First-principles data

indium gallium nitride (InGa<sub>2</sub>N<sub>3</sub>) (Cm, #8), -2% (100) biaxial strain by PBE => longest distance from Ga to its first shell of neighbours 2.064 Å, strain normal to the (100) plane 1.040 %
gallium aluminum oxide (Ga<sub>3</sub>AlO<sub>6</sub>) (Cm, #8), under 10 GPa by PBE => longest distance from Ga to its first shell of neighbours 2.050 Å, change in volume -5.398 %
Sc2AlGaO6 (Cm), -1.2% biaxial strain in the (010) plane by PBE => longest distance from Ga to its first shell of neighbours 1.932 Å, strain normal to the (010) plane 0.660 %
InGa3As3Bi (Amm2), at 1 GPa by PBEsol => longest distance from Ga to its first shell of neighbours 2.682 Å, change in volume -1.672 %
gallium aluminum arsenide (GaAl<sub>3</sub>As<sub>4</sub>) (Amm2, #38), ε_[100] = +1.5%, uniaxial by PBEsol => longest distance from Ga to its first shell of neighbours 2.470 Å, mean transverse strain -0.377 %
indium gallium phosphide (InGa<sub>2</sub>P<sub>3</sub>) (Cmc2<sub>1</sub>, #36), ε_[100] = +2%, uniaxial by PBE => longest distance from Ga to its first shell of neighbours 2.429 Å, mean transverse strain -0.456 %
Ga5AlP3As3 (Cm), -2% uniaxial strain along [100] by PBEsol => longest distance from Ga to its first shell of neighbours 2.441 Å, mean transverse strain 0.627 %
gallium aluminum phosphide (GaAl<sub>6</sub>P<sub>7</sub>) (Cm, #8), -1% (010) biaxial strain by r2SCAN => longest distance from Ga to its first shell of neighbours 2.365 Å, strain normal to the (010) plane 0.619 %
Ni3Zn3GaSb (Amm2), +1.2% biaxial strain in the (001) plane by PBEsol => longest distance from Ga to its first shell of neighbours 2.849 Å, strain normal to the (001) plane -1.581 %
yttrium scandium gallium nitride (YSc<sub>4</sub>GaN<sub>6</sub>) (Cmmm, #65), +1.6% (010) biaxial strain by r2SCAN => longest distance from Ga to its first shell of neighbours 2.318 Å, strain normal to the (010) plane -1.013 %
In3Ga3PAs5 (Pmm2), +1.5% uniaxial strain along [001] by r2SCAN => longest distance from Ga to its first shell of neighbours 2.496 Å, mean transverse strain -0.491 %
zinc gallium aluminum oxide (Zn<sub>2</sub>GaAl<sub>3</sub>O<sub>8</sub>) (Cm, #8), ε_[001] = -1%, uniaxial by PBE => longest distance from Ga to its first shell of neighbours 2.075 Å, mean transverse strain 0.361 %
gallium aluminum nitride (Ga<sub>3</sub>AlN<sub>4</sub>) (Pm, #6), +1% (001) biaxial strain by PBEsol => longest distance from Ga to its first shell of neighbours 1.975 Å, strain normal to the (001) plane -0.627 %
indium gallium selenide (InGaSe<sub>2</sub>) (I222, #23), +2.4% (001) biaxial strain by r2SCAN => longest distance from Ga to its first shell of neighbours 3.464 Å, strain normal to the (001) plane -1.764 %
copper indium gallium oxide (Cu<sub>4</sub>In<sub>3</sub>GaO<sub>8</sub>) (P2/m, #10), ε_[100] = +2%, uniaxial by PBEsol => longest distance from Ga to its first shell of neighbours 2.063 Å, mean transverse strain -0.509 %
In<sub>2</sub>Ga<sub>4</sub>P<sub>5</sub>As (Cm, #8), ε_[100] = -3.6%, uniaxial by PBEsol => longest distance from Ga to its first shell of neighbours 2.413 Å, mean transverse strain 0.935 %
In2GaAl3As6 (Cm), +1% biaxial strain in the (010) plane by PBE => longest distance from Ga to its first shell of neighbours 2.539 Å, strain normal to the (010) plane -0.564 %
InGa5N4As2 (Cm), -1.5% uniaxial strain along [010] by PBEsol => longest distance from Ga to its first shell of neighbours 2.056 Å, mean transverse strain 0.437 %
CoCuGaSb (Pmc21), +2% biaxial strain in the (001) plane by PBEsol => longest distance from Ga to its first shell of neighbours 2.583 Å, strain normal to the (001) plane -2.404 %
ScGaGeSiO<sub>7</sub> (P1, #1), -2% (001) biaxial strain by r2SCAN => longest distance from Ga to its first shell of neighbours 2.029 Å, strain normal to the (001) plane 1.702 %
gallium aluminum nitride (Ga<sub>5</sub>AlN<sub>6</sub>) (Cm, #8), under 2.5 GPa by PBE => longest distance from Ga to its first shell of neighbours 1.980 Å, change in volume -1.377 %
gallium aluminum phosphide (Ga<sub>3</sub>AlP<sub>4</sub>) (Cm, #8), -2% (010) biaxial strain by r2SCAN => longest distance from Ga to its first shell of neighbours 2.352 Å, strain normal to the (010) plane 1.181 %
Ga5Al3N8 (Cm), -1% uniaxial strain along [001] by PBEsol => longest distance from Ga to its first shell of neighbours 1.961 Å, mean transverse strain 0.282 %
Ga2B2N3P (Pmm2), at 8 GPa by PBE+D3(BJ) => longest distance from Ga to its first shell of neighbours 1.953 Å, change in volume -8.021 %
scandium gallium nitride (Sc<sub>2</sub>GaN<sub>3</sub>) (Immm, #71), under 20 GPa by PBE => longest distance from Ga to its first shell of neighbours 2.189 Å, change in volume -8.156 %
gallium aluminum nitride (GaAlN<sub>2</sub>) (Cm, #8), +2% (010) biaxial strain by PBE => longest distance from Ga to its first shell of neighbours 2.002 Å, strain normal to the (010) plane -1.051 %
Ga<sub>6</sub>AlAs<sub>6</sub>Sb (Cm, #8), -1.6% (001) biaxial strain by PBEsol => longest distance from Ga to its first shell of neighbours 2.611 Å, strain normal to the (001) plane 1.264 %
indium gallium aluminum phosphide (In<sub>2</sub>GaAl<sub>3</sub>P<sub>6</sub>) (Cm, #8), ε_[010] = +1%, uniaxial by PBEsol => longest distance from Ga to its first shell of neighbours 2.405 Å, mean transverse strain -0.267 %
Ga<sub>2</sub>TeSe (Fmmm, #69), +1% (001) biaxial strain by PBE => longest distance from Ga to its first shell of neighbours 3.425 Å, strain normal to the (001) plane -0.539 %
GaB<sub>2</sub>N<sub>2</sub>Sb (Cm, #8), under 2 GPa by rVV10 => longest distance from Ga to its first shell of neighbours 1.980 Å, change in volume -8.349 %
InGaPSb (Pm), +1.5% biaxial strain in the (001) plane by PBE => longest distance from Ga to its first shell of neighbours 2.730 Å, strain normal to the (001) plane -1.007 %
Ga<sub>2</sub>Al<sub>2</sub>SiO<sub>8</sub> (Cm, #8), -0.75% (001) biaxial strain by r2SCAN => longest distance from Ga to its first shell of neighbours 2.133 Å, strain normal to the (001) plane 0.476 %